With PBEsol, we obtain for thortveitite-type Y2Si2O7 a mean distance from Y to its 6 nearest neighbours of 2.258 Å.
With PBE, we obtain for YAl2Sc4N7 (C2/m) a mean distance from Y to its 6 nearest neighbours of 2.326 Å and a mean distance from Al to its 6 nearest neighbours of 2.182 Å.
With PBE, we obtain for In2Sc2AlYN6 (C2) a mean distance from Y to its 6 nearest neighbours of 2.366 Å and a mean distance from Al to its 6 nearest neighbours of 2.187 Å.
With r²SCAN, we obtain for In2Sc4AlYN8 (C2/m) a mean distance from Y to its 6 nearest neighbours of 2.330 Å and a mean distance from Al to its 6 nearest neighbours of 2.224 Å.